DFT results

1. monoclinic Rb2Si4O9 [No. 11]: DFT (r2SCAN) density 2.65 g/cm³, cohesive energy 5.87 eV/atom; vs experiment: Rb2Si4O9 (amorphous): density = 2.862 g/cm³
2. rhombohedral Hf6VN7 [No. 148]: DFT (r2SCAN) density 12.74 g/cm³, cohesive energy 7.26 eV/atom, DOS at E_F 0.27 per eV per atom
3. hexagonal Ti2TlC [No. 194]: DFT (r2SCAN) density 8.49 g/cm³, formation energy ΔE_cp relative to the most competing phases -42 meV atom⁻¹, cohesive energy 5.44 eV/atom, DOS at E_F 0.28 per eV per atom; vs experiment: density = 8.59 g/cm³ (X-ray diffraction)
4. cubic Ba2FeSbO6 [No. 225]: r2SCAN+U density 6.82 g/cm³, formation energy ΔE_cp relative to the most competing phases -59 meV atom⁻¹
5. tetragonal MnFeNi6 [No. 139]: DFT (r2SCAN) density 8.75 g/cm³, formation energy ΔE_cp relative to the most competing phases -2 meV atom⁻¹, cohesive energy 4.64 eV/atom, DOS at E_F 0.43 per eV per atom
6. trigonal Au4Cd3Zn [No. 164]: DFT (r2SCAN) density 12.77 g/cm³, formation energy ΔE_cp relative to the most competing phases 18 meV atom⁻¹, cohesive energy 2.50 eV/atom, DOS at E_F 0.32 per eV per atom
7. SrNdGaO4 [Cmcm]: DFT (r2SCAN) density 6.65 g/cm³, formation energy ΔE_cp relative to the most competing phases 20 meV atom⁻¹
8. triclinic Al3Te5 [No. 2]: DFT (r2SCAN) density 4.36 g/cm³, cohesive energy 3.21 eV/atom
9. rhombohedral LiBeSb [No. 160]: r2SCAN+rVV10 density 4.54 g/cm³, formation energy ΔE_cp relative to the most competing phases 7 meV atom⁻¹, cohesive energy 3.10 eV/atom
10. tetragonal Zr2Nb7Pb [No. 123]: DFT (r2SCAN) density 8.83 g/cm³, formation energy ΔE_cp relative to the most competing phases 75 meV atom⁻¹, cohesive energy 5.93 eV/atom, DOS at E_F 1.08 per eV per atom
11. hexagonal ScCoGe [No. 189]: DFT (r2SCAN) density 6.26 g/cm³, formation energy ΔE_cp relative to the most competing phases 21 meV atom⁻¹, DOS at E_F 0.26 per eV per atom
12. hexagonal TiAg2 [No. 191]: optB86b-vdW density 8.67 g/cm³, formation energy ΔE_cp relative to the most competing phases 113 meV atom⁻¹, DOS at E_F 0.84 per eV per atom
13. rhombohedral Mg4Pd3CuGeSb3 [No. 160]: r2SCAN+rVV10 density 6.45 g/cm³, formation energy ΔE_cp relative to the most competing phases 22 meV atom⁻¹, cohesive energy 3.62 eV/atom, DOS at E_F 0.38 per eV per atom
14. monoclinic TiO2 [No. 5]: DFT (r2SCAN) density 3.42 g/cm³, cohesive energy 6.71 eV/atom; vs experiment: TiO2 (phase not stated): cohesive energy = 6.62 eV per atom; TiO2 (rutile, P42/mnm): density = 4.2 g/cm³
15. MgCu4As2 [R-3m]: DFT (r2SCAN) density 6.91 g/cm³, formation energy ΔE_cp relative to the most competing phases 62 meV atom⁻¹, cohesive energy 3.42 eV/atom, DOS at E_F 0.20 per eV per atom
16. hexagonal LaCd2 [No. 191]: DFT (r2SCAN) density 7.53 g/cm³, formation energy ΔE_cp relative to the most competing phases -41 meV atom⁻¹, cohesive energy 2.44 eV/atom, DOS at E_F 0.69 per eV per atom
17. cubic Tl2Ti2O7 [No. 227]: DFT (r2SCAN) density 7.87 g/cm³, formation energy ΔE_cp relative to the most competing phases 85 meV atom⁻¹, cohesive energy 5.13 eV/atom, DOS at E_F 0.03 per eV per atom
18. hexagonal CsNiO2 [No. 177]: r2SCAN+U density 4.69 g/cm³
19. tetragonal La3Ni2B2N3 [No. 139]: DFT (r2SCAN) density 7.06 g/cm³, cohesive energy 5.93 eV/atom, DOS at E_F 0.346 per eV per atom; vs experiment: density = 6.942 g/cm³ (tetragonal, calculated from X-ray cell)
20. orthorhombic VRuB2 [No. 26]: DFT (r2SCAN) density 7.72 g/cm³, formation energy ΔE_cp relative to the most competing phases 112 meV atom⁻¹, cohesive energy 6.36 eV/atom, DOS at E_F 0.67 per eV per atom
21. tetragonal KCuF3 [No. 140]: DFT (r2SCAN) density 4.00 g/cm³, formation energy ΔE_cp relative to the most competing phases -32 meV atom⁻¹, cohesive energy 3.87 eV/atom
22. tetragonal W5Al3 [No. 115]: DFT (r2SCAN) density 13.47 g/cm³, cohesive energy 6.29 eV/atom, DOS at E_F 0.609 per eV per atom
23. tetragonal Cu4MgNb2Te8 [No. 119]: DFT (r2SCAN) density 5.41 g/cm³, formation energy ΔE_cp relative to the most competing phases 62 meV atom⁻¹, cohesive energy 3.63 eV/atom
24. Li2Cu9NiGa4S16 [I-42m]: DFT (r2SCAN) density 4.10 g/cm³, formation energy ΔE_cp relative to the most competing phases 46 meV atom⁻¹, cohesive energy 3.77 eV/atom, DOS at E_F 0.71 per eV per atom